Formula & Symmetry & System & Method & Surface energy [J/m²] \\
\hline
CuIn$_{2}$Se$_{4}$ & I$\bar{4}$ & (102) slab & r2SCAN+rVV10 & 0.52 \\